Re<sub>3</sub>Ir (space group No. 221), biaxially strained by -2% in the (001) plane | r2SCAN | DOS within ~0.2 eV of E<sub>F</sub> 0.680 states/eV per atom | Fermi-surface average of v<sub>F</sub> 5.887 10⁵ m/s | strain energy 21.81 meV per atom | ⟨σ<sub>∥</sub>⟩ (tension positive) -12.70 GPa
RePd<sub>5</sub>Pb (space group No. 123) | r2SCAN (remark: doubtful: the cells may be in different spin or electronic states, so their differences needn't come from the stated change) | DOS within ~0.2 eV of E<sub>F</sub> 0.927 states/eV per atom